V2MoO8 (Cmm2), +1% biaxial strain in the (001) plane
functional: r²SCAN
remark: without LO-TO splitting
highest zone-center phonon: 991 cm⁻¹

Cs2LiScCl6 (Fm-3m)
functional: PBEsol
remark: without LO-TO splitting
highest zone-center phonon: 299 cm⁻¹

GdCuOSe (P4/nmm), +2.25% axial strain in the [100] direction
functional: MACE-MPA-0 (machine-learned potential)
remark: without LO-TO splitting
highest zone-center phonon: 464 cm⁻¹

double perovskite strontium aluminum niobate, +4.5% strain along [111], no Poisson relaxation
functional: PBEsol
remark: without LO-TO splitting
highest zone-center phonon: 788 cm⁻¹

Mn6GaSn2Si3 (Cmmm)
functional: MACE-MPA-0 (machine-learned potential)
remark: without LO-TO splitting
highest zone-center phonon: 274 cm⁻¹

ScGaAlN3 (I4mm), 2.5 GPa
functional: PBEsol
remark: without LO-TO splitting
highest zone-center phonon: 720 cm⁻¹

In2Ga2S3Se (Cm), +3% biaxial strain in the (100) plane
functional: rVV10
remark: without LO-TO splitting
highest zone-center phonon: 294 cm⁻¹

TiRuW2N4 (Pmm2)
functional: MACE-MPA-0 (machine-learned potential)
remark: without LO-TO splitting
highest zone-center phonon: 552 cm⁻¹